* O vacancy near the interface of Al$_2$O$_3$ on cation-terminated In$_{0.5}$Ga$_{0.5}$As(001), 2.0 Å into the amorphous Al2O3 from interface 1, the upper cation-terminated (001) face of In0.5Ga0.5As against Al2O3, total charge +2, reaction: H in the O vacancy + H on a nearby anion → the vacancy + H2: DFT-r2SCAN (remark: one path at one site in one model; only H's modes are counted; not checked against measurements) zero-point energy correction to the forward activation energy, with hydrogen -0.135 eV, zero-point correction to the forward migration or reaction barrier for ²H -0.095 eV, zero-point energy correction to the reverse barrier for hydrogen 0.070 eV, ΔZPE of the reverse barrier with deuterium 0.050 eV, ZPE correction to the reaction energy (H) -0.205 eV, ΔE$_{ZPE}$ (reaction, D) -0.145 eV